Computed values

Within r2SCAN meta-GGA, CsTlO2 (I4/mcm) is found to have a static dielectric constant κ of 12.4.

BiPoI (P3m1) was studied in r²SCAN+rVV10, where its static dielectric constant κ equals 29.3.

CsCdAuSe2 (Cmme) was studied in r²SCAN+rVV10, where its static dielectric constant κ equals 9.4.

KAg2As (I4/mmm) was studied in r2SCAN meta-GGA, where its static dielectric constant κ equals 12.7.

Within r²SCAN+rVV10, double perovskite Ba2ScSbO6 is found to have a static dielectric constant κ of 19.2. As measured, Ba2ScSbO6 (tetragonal) has a static permittivity of 24.3 (at 1 MHz).

Within r²SCAN+rVV10, TlGa2AsSe6 (P1) is found to have a static dielectric constant κ of 16.8.

Within r²SCAN+rVV10, Pb2ThO4 (I4/mmm) is found to have a static dielectric constant κ of 17.9.

NaIn(CO3)2 (C2/c) was studied in HSE06 hybrid DFT, where its static dielectric constant κ equals 7.8.